Calculated properties

| Formula | Symmetry | System | Theory | Remark | Result |
|---|---|---|---|---|---|
| SiO2 (amorphous, 4.1 surface OH per nm²) | - | C atom (in a molecule with no bond to the surface; bonded to 3 H and O) of intact adsorbed MeOH, coverage 0.69 per nm² | r2SCAN on r2SCAN+rVV10 geometries | one small patch, and a learned potential made the glass; the surface is metastable, as it has a lower form | Bader effective charge of carbon in the ground state 0.56 e; net Bader charge of the core-ionized carbon atom, core-hole charge included -0.58 e; number of electrons gained by the adsorbate on core-hole formation from Bader analysis, which overestimates the charge transfer 0.07 |
| atomic H adsorbed on Mo(110) precovered with 1.1 PhEt per nm² | - | 1.75 nm² cell, PhEt: ethylbenzene | r2SCAN+rVV10//rev-vdW-DF2 | the same calculation in rev-vdW-DF2 missed its lab check on clean surfaces | formation energy E_f with respect to gaseous H2 -0.80 eV |
| O2 on the bare nickel (111) surface | - | coverage 1.20 per nm², intact | RPBE | the same calculation in r2SCAN+rVV10 missed its lab check; at best metastable, as a reacted form is lower in r2SCAN+rVV10 | ΔE_ads (negative means binding) -1.01 eV |
| 2H-tungsten(IV) selenide | - | Cu substitutional on W (CuW) | DD-RSH-CAM | - | shortest Cu–Se bond length, q = 0 2.43 angstrom; distance of the Cu atom from the lattice site, charge 0 0.32 angstrom; shortest Cu–Se bond length, q = -1 2.43 angstrom; distance of the Cu atom from the lattice site, charge -1 0.36 angstrom; shortest Cu–Se bond length, q = -2 2.43 angstrom; distance of the Cu atom from the lattice site, charge -2 0.32 angstrom |
| Ru growth on Ru(10-15) by thermal ALD with sequential pulses of Ru(η6-ethylbenzene)(η4-1,3-cyclohexadiene) and H2O | - | doses: 10 Pa for 2 s then 100 Pa for 10 s, with 5 s purges, PhEt: ethylbenzene, chd: 1,3-cyclohexadiene | a mean-field microkinetic model on rev-vdW-DF2 (worse than guessing on published processes) | this model missed its lab check; every site acts as a step edge in the model; the precursor already loosens a ligand as it lands; the model has no sink for the precursor's carbon, so any that stays limits growth; no sign that the precursor is stable; rests on which adsorbates are assumed to crowd each other; the precursor may go on decomposing, so the real window may end far lower; near this end, growth that counts as self-limited may still rise with the dose | ALD window upper limit (scan range 50–400 °C) 200 °C |
| tetragonal PbTiO3 | P4mm | As on Pb's site | r2SCAN with HSE06 band edges | a further charge may be stable; this method missed its lab check | highest stable charge state 1 e; minimum stable charge state 0.00 e |
| am-In2O3 | - | In atom (bonded to 6 O; 2.64 Å from the defect) at interstitial H (charge -1; as a hydroxyl; nearest metals In at 2.6 Å, In at 2.7 Å, In at 2.8 Å, In at 2.9 Å and In at 3.0 Å) | r2SCAN | such values missed their lab check, which had only other elements; a learned potential made the glass; metals trap two of the electrons, and in HSE06 such forms are almost never as stable as charge +1; includes a lasting rearrangement of the glass | C_Q(¹¹⁵In) 173 MHz; asymmetry parameter η of the electric field gradient tensor 0.78 |
| gas-phase dissociation Rh(allyl)(CO)3⁺ → Rh(allyl)(CO)2 + CO⁺ | - | - | ωB97M-V//ωB97X-D3(BJ) | not checked against measurements | ΔE of dissociation at 0 K 7.24 eV |
| clean Si(111)-2×2 with adatoms | - | band of the antisymmetric deformation of SiH3 bonded to Si (2 modes per cell) at the reacting site after the step Si2H6(g) → Si2H5* + H* (at an adatom and the nearest rest atom (bare Si and bare Si)), 1.5 nm² cell | rev-vdW-DF2 | the product may have lower forms | mean harmonic wavenumber weighted by IR intensity 900 1/cm |
| amorphous oxide with a metal composition of In:Ga:Zn = 1:2:1 | - | Zn atom (neighbours O at 1.89, 1.90, 1.93 and 2.10 Å; nearest metal Ga at 3.06 Å; 4.76 Å from the defect) at an O vacancy (charge +1; the missing O was bonded to 1 In, 1 Ga and 1 Zn; nearest metals In at 1.9 Å, Zn at 2.0 Å, Ga at 2.6 Å, Ga at 3.7 Å and Ga at 3.9 Å) | r2SCAN | a learned potential made the glass; this form is never the stable one in HSE06 | site-projected s spin magnetisation (PAW sphere) 0.001 electrons; p-electron spin moment of the atom within its PAW sphere 0.002 electrons; on-site d spin population (PAW sphere) 0.003 electrons |
| ruthenium silicide (Ru2Si) | Pnma, #62 | randomly placed Ru atoms on Si sites, 6.2 per 100 lattice sites, or 19% of the Si sites | PBEsol | - | typical dNN(Si–Si) 3.23 angstrom; typical distance d(Si–Ru) to the closest Ru atom 2.42 angstrom; typical dNN(Ru–Ru) 2.59 angstrom |
| decomposition of chemisorbed or physisorbed CH3CH to surface-bound CH2CH and H on Al/Ni-terminated NiAl(110) | - | - | optB88-vdW//rev-vdW-DF2 | the same calculation in rev-vdW-DF2 missed its lab check | forward activation barrier from the adsorbed reactant 0.66 eV |
| bare Mo(110) vs. amorphous Si3N4, NH2 and NH densities 4.3 and 4.3 nm⁻² | - | initial uptake of tricarbonyl(cycloheptatriene)molybdenum after the inhibitor 3-hexyne (100 Pa; a full layer wherever it stays), precursor at 10 Pa | transition-state theory on optB88-vdW//r2SCAN+rVV10 (no better than guessing on published processes) | r2SCAN+rVV10 missed its lab check on sticking probabilities; first steps on ideal surfaces, not a film's selectivity; one patch of a glass that a learned potential made; the slab has a lower form; this approach missed its lab check on selectivity; uptake on Mo(110) is rough | log10 of the relative uptake rate on Mo(110) versus Si3N4 at 150 °C -14.3; log10 of the relative uptake rate on Mo(110) versus Si3N4 at 250 °C -12.1; log10 of the relative uptake rate on Mo(110) versus Si3N4 at 350 °C -10.6 |
| 2H-tungsten disulphide | - | interstitial H atom (H_{i}), 2H polytype, at the measured lattice, charge -1, Cs symmetry, local vibrational mode: the 2nd highest of 4, a bend or wag of H across its bond to S | r2SCAN | - | harmonic frequency shift on replacing the defect's hydrogen with deuterium -227.0 1/cm; ratio of harmonic wavenumbers before and after replacing the H atom in the defect with deuterium 1.391; isotopic shift of the harmonic frequency on replacing ³²S with ³⁴S at one site 1.48 Å from the H atom of the defect -0.6 1/cm |
| polar o-HfO2 with 3.12% of the cations replaced by Mg and 1.56% of the O sites left vacant as compensation | - | (111) film at -2% biaxial strain, one quasi-random Hf31MgO63 cell, uniform polarization reversal through the tetragonal structure | HSE06 on r2SCAN+rVV10 geometries | not checked against measurements | ΔEsw (switching barrier) 48.4 meV per formula unit |
| HCO(ads) → CO(ads) + H(ads) on Ni-terminated δ-Ni2Si(100) (axes b < a < c) | - | - | r2SCAN+rVV10//rev-vdW-DF2 | not checked against measurements | surface reaction energy ΔE, each adsorbate in its own cell -0.79 eV |
| single Cl-for-O substitution in a low-density model of amorphous InGaZnO4 at 5.53 g/cm³ | - | at an O site originally bonded to Ga at 1.87 Å, In at 2.11 Å, In at 2.24 Å, In at 2.42 Å, Fermi level at the conduction band minimum, against ½Cl2 and ½O2 | HSE06 (relaxed in HSE06) | a learned potential made the glass; not checked against measurements; one site in one model; includes a lasting rearrangement of the glass | formation energy in charge state +1 2.58 eV |
| rearranged form of bare β-Si3N4(0001) | - | recoil ejection of N from the surface, kick along the outward normal to the N atom, which has 3 N-Si bonds to the surface and lies 0.46 Å below the highest atom, 1.50 nm² cell at 0 K, one trajectory after a recoil of 11.79 eV | r2SCAN molecular dynamics | - | local magnetic moment in the atomic spheres of the N at 4.33 fs 0.00 Bohr magnetons; local magnetic moment in the atomic spheres of the N at 9.3 fs 0.00 Bohr magnetons; local magnetic moment in the atomic spheres of the N at 14.44 fs 0.42 Bohr magnetons; local magnetic moment in the atomic spheres of the N at 22.12 fs 1.40 Bohr magnetons; local magnetic moment in the atomic spheres of the N at 33.04 fs 1.64 Bohr magnetons; local magnetic moment in the atomic spheres of the N at 48.13 fs 1.80 Bohr magnetons |
| amorphous Ga-Zn oxide (Ga:Zn = 1:1) | - | Zn atom (neighbours O at 1.98, 2.03, 2.07, 2.09 and 2.16 Å; nearest metal Ga at 2.92 Å; 4.75 Å from the defect) at an O vacancy holding one H (charge 0; as H on metal; the missing O was bonded to 2 Ga and 1 Zn; nearest metals Ga at 1.8 Å, Ga at 2.0 Å, Zn at 2.4 Å, Ga at 3.6 Å and Ga at 3.7 Å) | LAK on r2SCAN geometries | not checked against measurements; a learned potential made the glass; the isotropic part lacks core polarization; this form is never the stable one in HSE06 | a_iso(⁶⁷Zn) 9.8 MHz; principal ⁶⁷Zn hyperfine coupling constant of smallest magnitude 8.7 MHz; principal ⁶⁷Zn hyperfine coupling constant of intermediate magnitude 9.4 MHz; largest-magnitude principal value of the ⁶⁷Zn hyperfine tensor 11.2 MHz |
| amorphous oxide with a metal composition of In:Ga:Zn = 5:1:3 | - | Zn atom (bonded to 4 O; 3.69 Å from the defect) at an O vacancy holding one H (charge +1; as H on metal; the missing O was bonded to 2 In and 2 Zn; nearest metals Zn at 1.7 Å, In at 2.5 Å, In at 2.7 Å, Zn at 2.8 Å and Ga at 3.1 Å) | r2SCAN | such values missed their lab check; a learned potential made the glass; includes a lasting rearrangement of the glass | zinc-67 quadrupolar coupling C_Q -26.5 MHz; asymmetry parameter η of the electric field gradient tensor 0.28 |
| electron-attachment-induced PH3 loss from gas-phase SnH2(PH3) giving SnH2⁻ | - | - | ωB97M-V//ωB97X-D3(BJ) | not checked against measurements | minimum energy thermochemically required for the reaction at 0 K -0.58 eV |
| interstitial C at the coincidence interface of Al3Sc(111) with N-terminated WC-type TaN(0001) | - | one solute atom per 0.87 nm², matched at 1:4 surface cells, rotated by 0°, TaN strained by -1.6% and -1.6% | r2SCAN | not checked against measurements; an idealized interface, with no sites tried inside the TaN | E_seg at the most stable site, relative to a bulk Al3Sc interstitial site (negative = bound) 0.23 eV |
| Mg in place of Zn at the 180° domain wall on (21-30) in wurtzite ZnO | - | an IDB* with a kink every 2½ cells, whose step moves those kinks, charge 0, one defect per 89 Å² of wall | r2SCAN+rVV10 | not checked against measurements | defect–wall interaction energy, with attraction counted as positive 0.018 eV; absolute value of the defect energy difference between the two domains 0.000 eV |
| the aqueous cleavage of the Si-O bond of Si(OH)F2-OSiH3 (a cluster model of SiO2) by NH2OH (by its O) | - | 3 further explicit waters, etchant at 1 mol/L, associative path | LC-ωPBE-D3(BJ)/SMD//B3LYP-D4 | this method missed its lab check | reactant-complex free energy at 25 °C, referenced to the free reactants 7.9 kJ/mol; first transition-state free energy referenced to the reactants at infinite separation (silicon–oxygen bond formation, 25 °C) 22.1 kJ/mol; Gibbs free energy of the first intermediate (adduct) relative to the separated reactants at 25 °C -3.5 kJ/mol; Gibbs energy of the Si–O bond-forming transition state (TS2) at 25 °C measured from the reactants at infinite separation 38.8 kJ/mol; Gibbs free energy of the second intermediate (adduct) relative to the separated reactants at 25 °C 24.5 kJ/mol; Gibbs free energy change at 25 °C from the separated reactants to the third transition state (3 H transfers) 52.5 kJ/mol |
| hydroxylated monoclinic HfO2(-111) surface (2.3 terminal OH/nm², 2.3 bridging OH/nm²) | - | C atom (bonded to O and Mo, and to O of the surface) of intact adsorbed Mo(CO)6, coverage 0.76 per nm² | r2SCAN ΔSCF on r2SCAN+rVV10 geometries | not checked against measurements; a bond of the surface opens; less sure, as electrons probably drifted into a level that the hole pulls down | core-level C 1s binding-energy shift (relative to C bonded to O and Mo in gaseous hexacarbonylmolybdenum) -1.23 eV; final-state (screening) part of the C 1s shift (relative to C bonded to O and Mo in gaseous hexacarbonylmolybdenum) -1.34 eV |
| Σ3 (110) twist grain boundary in CsCl-type IrAl | - | - | PBEsol | not checked against measurements | work of separation (W_sep) 3.36 J/m2 |
| F-terminated amorphous Al2O3 (7.2 F nm⁻²) | - | C atom (bonded to 3 H and C) of intact adsorbed EtOH, coverage 0.90 per nm² | HSE06 ΔSCF on r2SCAN+rVV10 geometries | its lab check passed, but had no case like this; one small patch, and a learned potential made the glass; the surface is metastable, as it has a lower form | EB(C 1s) (adsorbate-free surface E_vac = 0, calibrated to one experimental line) 291.62 eV |
| amorphous oxide with a metal composition of In:Ga:Zn = 10:1:1 | - | In atom (neighbours O at 2.09, 2.09, 2.16, 2.18 and 2.28 Å; nearest metal In at 3.36 Å; 2.5 Å from the defect) at an O vacancy (charge +2; the missing O was bonded to 3 In; nearest metals In at 2.3 Å, In at 2.3 Å, In at 2.5 Å, In at 3.1 Å and In at 3.2 Å) | LAK on r2SCAN geometries | such values missed their lab check, which had only other elements; a learned potential made the glass; the sign means little, as η is near 1 | C_Q(¹¹⁵In) 282 MHz; asymmetry parameter η of the electric field gradient tensor 0.92 |
| polar o-HfO2 with 3.12% of the cations replaced by Ba and 1.56% of the O sites left vacant as compensation | - | (001) film at -3% biaxial strain, one quasi-random Hf31BaO63 cell, lowest unconstrained path found for polarization reversal in 32 formula units | HSE06 on r2SCAN+rVV10 geometries | - | calculated bandgap energy (at the transition state) 5.76 eV |
| titanium monosilicide | Pnma, #62 | N trapped at a vacancy of Si, N next to 5 Ti, including the vacancy's formation, N taken from NH3 with release of H2, removed Si referred to the pure element | PBEsol on rescaled r2SCAN geometries | not checked against measurements | energy of solution ΔE_sol (ZPE not included) 1.94 eV; solution energy including r2SCAN zero-point energy 1.51 eV |
| O/W(110) with 28.3 O atoms nm⁻² adsorbed on the originally clean surface | - | 0.85 nm² cell | r2SCAN+rVV10 | a rebuilt layer, which a real surface needn't reach; this method missed its lab check on level shifts | electron work function 6.94 eV; work function change upon surface modification 2.01 eV |
| two-step Ir-on-Ir(111) thermal ALD (pulse order [CpIr(CO)2] → N2O) | - | doses: 10 Pa for 2 s then 100 Pa for 10 s, with 5 s purges | a mean-field microkinetic model on RPBE//rev-vdW-DF2 (worse than guessing on published processes) | this model missed its lab check; the precursor already loosens a ligand as it lands; the model has no sink for the precursor's carbon, so any that stays limits growth; no growth of Ir, with solid C favoured; that may be false, as this functional puts deposition too far uphill | net per-cycle Ir growth at 200 °C 0.00 atoms/nm²; net per-cycle Ir growth at 300 °C -0.049 atoms/nm² |